barium zirconium tin oxide (Ba2ZrSnO6) (P4/mmm), [100] axis strained uniaxially by -0.5% by DFT-r2SCAN => electron band mass 0.33 m0
C5SiN8 (I-4) by DFT-PBE => electron band mass 0.64 m0